DFT results

tetragonal Zr$_3$Al$_2$ (space group P4$_2$/mnm) was studied in GGA-PBEsol, where its DOS within ~0.4 eV of E$_F$ equals 1.044 states/eV per atom.